DFT results

SrCa2F6 (I4/mmm, #139), ε_biax = +2% in the (001) plane, all other strains zero | LDA | directional harmonic mean hole mass ⟨1/mh*⟩⁻¹ 1.892 m0 | energy relative to the unstrained structure 7.521 meV atom⁻¹ | avg. in-plane stress (+ = tension) 4.292 GPa